{"formula": "monoclinic Mg(OH)2·H2O", "sg": "No. 9", "xc": "r2SCAN", "ρ_calc [g/cc]": 2.30, "decomposition energy (negative if stable) [meV atom⁻¹]": 31, "cohesive energy of the solid [eV atom⁻¹]": 3.98}